compound	space group	functional	result
Al4PSb2As	Cm, #8	PET-MAD-S 1.6 (machine-learned potential)	GH 34.91 GPa; polycrystalline Young's modulus (Hill) 87.84 GPa; largest normal-mode wavenumber at the simulation cell's Brillouin-zone center 391.5 cm^-1; mixing energy relative to Al4PAs3 and Al4PSb3 in the Cm structure 10.96 meV/atom; ν (Hill average) 0.258; empirically estimated Vickers hardness 5.271 GPa
MgCdZnTe3	P3m1, #156	PBEsol+D3	harmonic average of the effective mass of holes over crystal directions 0.215 m₀